Calculated properties

compound; symmetry; method; atomic volume [A^3/atom]
C₁₀H₁₇NO₆; P2₁; r2SCAN+rVV10; 8